Simulation summary

| Compound | Case | Theory | Remark | Result |
|---|---|---|---|---|
| gaseous Cr(CO)5(NCMe) | name: (acetonitrile)pentacarbonylchromium | ωB97M-V//ωB97X-D3(BJ) | - | change in the cation's energy on relaxing from the neutral's geometry -0.39 eV |
| gaseous Se(NHMe)(NEtMe) | name: (ethylmethylamido)(methylamido)selenium | ωB97M-V//ωB97X-D3(BJ) | the ion is at best metastable | change in the cation's energy on relaxing from the neutral's geometry -1.00 eV |
| gaseous SePh2 | name: diphenylselenium | ωB97M-V//ωB97X-D3(BJ) | - | change in the cation's energy on relaxing from the neutral's geometry -0.17 eV |
| gaseous Co(tBu-dad)2 | name: bis(1,4-di-tert-butyl-1,4-diazabutadiene)cobalt | ωB97M-V//ωB97X-D3(BJ) | spin-contaminated | change in the cation's energy on relaxing from the neutral's geometry -0.44 eV; change in the anion's energy on relaxing from the neutral's geometry -0.25 eV |
| gaseous Cr(CO)4(OH2) | name: aquatetracarbonylchromium | ωB97M-V//ωB97X-D3(BJ) | a ground state's spin is unsure | change in the cation's energy on relaxing from the neutral's geometry -0.65 eV |